First-principles data

According to DFT-r2SCAN, molybdenum interstitial in amorphous CaMgSi2O6 (charge +3, mean over cells' lowest sites) (remark: this method missed its lab check; a learned potential made the glass) has a distance between Mo and the closest atom of 2.08 Å.
At the DFT-r2SCAN level, substitutional Mo on the Si site at the 90° Shockley partial dislocation in Si (No. 227) (Burgers vector 1/6⟨112⟩, line along ⟨110⟩, glide plane (111), core structure: glide set, with the single-period reconstruction, one defect per 15.4 Å of line) shows a Mo nearest-neighbour distance at the dislocation core (q = -1) of 2.31 Å, a Löwdin charge on Mo at the dislocation core in charge state -1 of 0.25 e, a Hirshfeld moment on the Mo atom at the dislocation core (q = -1) of 0.78 Bohr magnetons, a separation between the most favourable binding site and the centre of the dislocation core in charge state -1 of 1.7 Å and an excess Voronoi volume of its most stable site in the clean dislocation core, for charge state -1 of 1.1 %.
At the DFT-r2SCAN level, molybdenum interstitial in amorphous Al3O3N (charge +3, mean over cells' lowest sites) (remark: this method missed its lab check; a learned potential made the glass) shows a distance between Mo and the closest atom of 2.03 Å.